Calculated properties

W2V2S5Te3 (Pm), neutral W-on-V antisite (5-fold site), 24-atom cell, from the pure elements | PET-OMAD-S (machine-learned potential) (remark: doubtful: it includes the strain energy of another functional's geometry) | E_f: 0.40 eV
Rb2FeI4 (P21), neutral I vacancy (site 1 of 4), 28-atom cell, from the pure elements | r2SCAN+rVV10 (remark: doubtful: it includes the strain energy of another functional's geometry) | E_f: 2.77 eV
Pt4CuSe8 (R-3m), neutral Pt interstitial, 26-atom cell, from the pure elements | PBEsol | E_f: 0.69 eV
SnPb2MgS4 (P-1, triclinic), neutral Pb monovacancy, 32-atom cell, from the pure elements | PBEsol | E_f: 1.28 eV
Cu3SbSe4 (P-43m, cubic), neutral Sb monovacancy, 32-atom cell, from the pure elements | PET-OMat-S (machine-learned potential) | E_f: 1.97 eV
Mo5V3N8 (P2/m, monoclinic), neutral Mo monovacancy (site 1 of 4), 32-atom cell, from the pure elements | HSE06 (remark: doubtful: it includes the strain energy of another functional's geometry) | E_f: 3.32 eV
ordered Hf0.75Zr0.25Se1.75Te0.25 (P3m1, trigonal), neutral Se monovacancy (site 5 of 7), 36-atom cell, from the pure elements | r2SCAN+D3(BJ) | E_f: 4.19 eV
Bi2LaO4I (P4/mmm, tetragonal), neutral antisite I on the Bi sublattice, 32-atom cell, from the pure elements | rVV10 (remark: doubtful: it includes the strain energy of another functional's geometry) | E_f: 2.86 eV
Ga8Mg3Sr3 (C2/m, monoclinic), neutral antisite Mg on the Sr sublattice (site 1 of 2), 28-atom cell, from the pure elements | LDA (remark: doubtful: it includes the strain energy of another functional's geometry) | E_f: 2.25 eV
Ga5Zn3Sr2 (P-4m2, tetragonal), neutral Sr monovacancy, 30-atom cell, from the pure elements | MS0 (remark: doubtful: it includes the strain energy of another functional's geometry) | E_f: 3.25 eV
ordered In0.2Ga0.8As0.4Sb0.6 (Cm, monoclinic), neutral antisite Ga on the As sublattice, 30-atom cell, from the pure elements | PBEsol (remark: doubtful) | E_f: 1.24 eV
Zn6HfSc2 (P6/mmm, hexagonal), neutral antisite Sc on the Zn sublattice, 27-atom cell, from the pure elements | PBEsol | E_f: 1.29 eV
Ge7S2Te5 (Cm, monoclinic), neutral Ge monovacancy (site 1 of 7), 56-atom cell, from the pure elements | r2SCAN+SOC (remark: doubtful: it includes the strain energy of another functional's geometry) | E_f: 0.08 eV
AgCs5O2Te (P4/mmm, tetragonal), neutral O monovacancy, 36-atom cell, from the pure elements | PBEsol | E_f: 3.44 eV
T2-Ta5B2Si, neutral antisite B on the Si sublattice, 32-atom cell, from the pure elements | HSE06 (remark: doubtful: it includes the strain energy of another functional's geometry) | E_f: 1.60 eV
Al9Ru2Y3 (Immm, orthorhombic), neutral Y monovacancy (17-fold site), 42-atom cell, from the pure elements | TPSS (remark: doubtful: it includes the strain energy of another functional's geometry) | E_f: 4.46 eV